crystal & case & theory & remark & passivation reaction energy (negative if exothermic) exchanging atoms with N2 molecules and Ge (Fermi level at mid-gap of Si0.25Ge0.75) [eV] \\
\hline
Ge dangling bond (backed by two Si and one Ge) with N in place of the Ge near the interface of SiO2 on relaxed Si0.25Ge0.75(001) & 1.4 Å into the Si0.25Ge0.75 from interface 1 & r²SCAN & one site in one model; not checked against measurements & -0.57 \\